Simulation summary

[MACE-MPA-0 (machine-learned potential)] Mg3Y2Co2 (space group No. 12), +1.5% isotropic strain within the (010) plane: energy relative to the unstrained cell = 1.063 meV/atom, mean in-plane stress, positive in tension = 0.518 GPa
[EAM (force field)] Mo2Ni (space group No. 140), -0.8% isotropic strain within the (001) plane: energy relative to the unstrained cell = 2.675 meV/atom, mean in-plane stress, positive in tension = -3.791 GPa
[PET-OMAD-S (machine-learned potential)] ZrPd6Ga (space group No. 38), +0.5% isotropic strain within the (001) plane: energy relative to the unstrained cell = 0.721 meV/atom, mean in-plane stress, positive in tension = 1.521 GPa
[AM05] BaSrO2 (space group No. 187), +2% uniaxial strain parallel to [11-20]: energy relative to the unstrained cell = 2.171 meV/atom, uniaxial stress, positive in tension = 1.845 GPa